First-principles data

[vdW-DF] CuAu-I ordered InGaAs₂ (P4̄m2, No. 115): B_0 = 46 GPa
[PET-OMat-S (machine-learned potential)] Sc₂GaAl₃N₆ (C2/m, No. 12) (remark: without LO-TO splitting): highest phonon wavenumber at q = 0 (without LO–TO splitting) = 726 1/cm
[r2SCAN+D3(BJ)] Sb₄SeTe₅ (P1, No. 1), biaxially strained by +3% in the (100) plane: volume per atom = 33.3 A^3/atom
[PBEsol] NbW₃CrN₅ (P3m1, No. 156), biaxially strained by -0.5% in the (0001) plane: magnetic moment = 0.05 μ_B/atom
[PBEsol] Fe₂CoNi (Cmcm, No. 63): mass per unit volume = 8.710 g/cm3, mean nearest-neighbour (NN) spacing = 2.388 angstrom, length of lattice vector a = 5.255 angstrom, lattice parameter b = 8.215 angstrom, lattice constant c = 4.051 angstrom, avg. NN distance at the Ni site (14 neighbors) = 2.610 angstrom
[HSE06@PBE] cubic NaTaO3 (Pm-3m), at 8 GPa: calculated E_g = 4.22 eV; vs observed: NaTaO3 (orthorhombic, Pnma) at ambient pressure: band gap 4.1 eV (direct)
[r²SCAN] In₄PSb₃ (P3m1, No. 156), (0001) in-plane biaxial strain of +1.6%, no out-of-plane cell relaxation: electronic density of states near the Fermi level (within about 0.2 eV) = 0.038 states/eV per atom
[PBE] Ru₂NiAgAl₄ (R3̄m, No. 166): mass per unit volume = 7.174 g/cm3, mean nearest-neighbour (NN) spacing = 2.532 angstrom, length of lattice vector a = 4.265 angstrom, lattice constant c = 21.01 angstrom, avg. NN distance at the Ni site (8 neighbors) = 2.556 angstrom